Calculated properties

r²SCAN run on Ti2Ta2In in I4/mmm finished: mean Bader charge (Ti) = 0.95 e, mean Bader charge (Ta) = -0.46 e, mean Bader charge (In) = -0.97 e
r²SCAN+rVV10 run on AlI3 in P21/c finished: mean Bader charge (Al) = 2.17 e, mean Bader charge (I) = -0.72 e